Computed values

Task: estimate the GGA-PBEsol result for Hf2N3Nb (P-3m1) (+4.5% uniaxial strain along [0001]) (remark: doubtful).
Answer: E(ε) − E(0) 22.22 meV/atom

Task: estimate the PET-OMAD-S (machine-learned potential) result for Cu2AuIn2 (P3m1) (-1% biaxial strain in the (10-10) plane).
Answer: E(ε) − E(0) 1.571 meV/atom and avg. in-plane stress (+ = tension) -1.435 GPa

Task: estimate the PET-OMat-S (machine-learned potential) result for lead zirconate (Amm2) (-2% uniaxial strain along [010]).
Answer: E(ε) − E(0) 3.071 meV/atom and uniaxial stress (tension positive) -3.266 GPa

Task: estimate the EAM (force field) result for L10 FeNi (-1% biaxial strain in the (001) plane).
Answer: E(ε) − E(0) 1.210 meV/atom and avg. in-plane stress (+ = tension) -1.953 GPa

Q: What does GGA-PBE give for Al4As3Sb (P-43m) (+0.75% biaxial strain in the (001) plane)?
A: The E(ε) − E(0) is 0.826 meV/atom and the avg. in-plane stress (+ = tension) is 0.717 GPa.

Task: estimate the WC result for CuNiV (Imm2) (+3% uniaxial strain along [001]) (remark: doubtful: it includes the strain energy of another functional's geometry).
Answer: E(ε) − E(0) 7.413 meV/atom

Q: What does PW91 give for Al2NP (P3m1) (-1.2% uniaxial strain along [1-100])?
A: The E(ε) − E(0) is 1.034 meV/atom and the uniaxial stress (tension positive) is -1.720 GPa.

Task: estimate the rigid-ion Morse (force field) result for GeMg2O6Ti (R3) (+1.6% biaxial strain in the (0001) plane, other dimensions held).
Answer: E(ε) − E(0) 7.661 meV/atom and avg. in-plane stress (+ = tension) 7.226 GPa

Task: estimate the SevenNet-0+D3(BJ) (machine-learned potential) result for NaFeO2 (C2/m) (-0.5% biaxial strain in the (100) plane).
Answer: E(ε) − E(0) 0.361 meV/atom and avg. in-plane stress (+ = tension) -1.076 GPa

Task: estimate the r2SCAN meta-GGA result for In3AlP4 (Cm) (-2.4% uniaxial strain along [001]).
Answer: E(ε) − E(0) 4.484 meV/atom and uniaxial stress (tension positive) -2.415 GPa

Q: What does MACE-MPA-0 (machine-learned potential) give for CoNi4Si10 (I4/mmm) (+1% biaxial strain in the (001) plane)?
A: The E(ε) − E(0) is 1.526 meV/atom and the avg. in-plane stress (+ = tension) is 1.823 GPa.

Q: What does CHGNet 0.3.0 (machine-learned potential) give for Mo2TaW3 (Cm) (-3% uniaxial strain along [010])?
A: The E(ε) − E(0) is 5.712 meV/atom and the uniaxial stress (tension positive) is -3.889 GPa.

Q: What does GGA-PBEsol give for Al2GaInN4 (Pm) (+0.75% uniaxial strain along [100])?
A: The E(ε) − E(0) is 0.594 meV/atom and the uniaxial stress (tension positive) is 2.259 GPa.

Task: estimate the MACE-MPA-0+D3(BJ) (machine-learned potential) result for ferroelectric sodium nitrite (+0.8% uniaxial strain along [001]).
Answer: E(ε) − E(0) 0.178 meV/atom and uniaxial stress (tension positive) 0.524 GPa

Task: estimate the r²SCAN+rVV10 result for Mg2SSe (P-4m2) (+2% biaxial strain in the (001) plane).
Answer: E(ε) − E(0) 2.737 meV/atom and avg. in-plane stress (+ = tension) 0.882 GPa

Q: What does GGA-PBE give for InO6Sc3 (R3) (-2.4% uniaxial strain along [0001])?
A: The E(ε) − E(0) is 4.215 meV/atom and the uniaxial stress (tension positive) is -4.309 GPa.

Task: estimate the DFT-LDA result for GeSb2SnTe5 (Cm) (+2% biaxial strain in the (010) plane, other dimensions held) (remark: doubtful).
Answer: E(ε) − E(0) 6.234 meV/atom

Task: estimate the PBE+D3(BJ) result for a 2D sheet of I2SSb2Se (+3% biaxial strain in its plane).
Answer: E(ε) − E(0) 4.586 meV/atom and mean in-plane stress (σxx + σyy)/2 (negative in compression) 0.766 N/m

Q: What does PET-MAD-S 1.6 (machine-learned potential) give for BeNi (Pm-3m) (-1.6% biaxial strain in the (001) plane)?
A: The E(ε) − E(0) is 3.829 meV/atom and the avg. in-plane stress (+ = tension) is -4.435 GPa.

Q: What does GGA-PBEsol give for Cd3Mg4S4Se3 (R3m) (-2.4% biaxial strain in the (11-20) plane)?
A: The E(ε) − E(0) is 7.496 meV/atom and the avg. in-plane stress (+ = tension) is -1.893 GPa.

Task: estimate the SevenNet-0 (machine-learned potential) result for Ge3Si5 (P-43m) (-1.5% uniaxial strain along [110]).
Answer: E(ε) − E(0) 1.467 meV/atom and uniaxial stress (tension positive) -1.458 GPa

Q: What does GGA-PBEsol give for O6RuSr2Ti (P4/mmm) (+2.4% biaxial strain in the (100) plane, other dimensions held) (remark: doubtful)?
A: The E(ε) − E(0) is 16.58 meV/atom and the avg. in-plane stress (+ = tension) is 9.165 GPa.

Task: estimate the SevenNet-l3i5 (machine-learned potential) result for AuInMnZr (P4mm) (+2% biaxial strain in the (110) plane) (remark: doubtful: it relaxed to a cell whose proportions differ from the given one's by over 8%).
Answer: E(ε) − E(0) 5.813 meV/atom and avg. in-plane stress (+ = tension) 2.397 GPa

Q: What does SevenNet-l3i5 (machine-learned potential) give for spinel trinickel tetrasulfide (-1.6% biaxial strain in the (001) plane)?
A: The E(ε) − E(0) is 3.871 meV/atom and the avg. in-plane stress (+ = tension) is -2.651 GPa.